r2SCAN ΔSCF on r2SCAN+rVV10 geometries run on zinc-blende ZnS(110), with one H2S for each top Zn, a third of them split into SH and H, surface S atom (bonded to 3 Zn; accepting an H bond from O; 2.0 Å below the adsorbate-free surface's top heavy atom) beside reacted atomic O (turned into OH (with H from the slab, on S)), coverage 0.82 per nm² (remark: its lab check passed, but had no case like this; the surface is metastable, as it has a lower form; other products may be lower) finished: core-level S 2p3/2 binding energy (from the vacuum level of the adsorbate-free surface, calibrated to one measured line) = 166.09 eV, core-level S 2p3/2 binding-energy shift (relative to the substrate's own line) = -0.28 eV, initial-state part of the S 2p3/2 shift (relative to the substrate's own line) = -0.45 eV, final-state (screening) part of the S 2p3/2 shift (relative to the substrate's own line) = 0.17 eV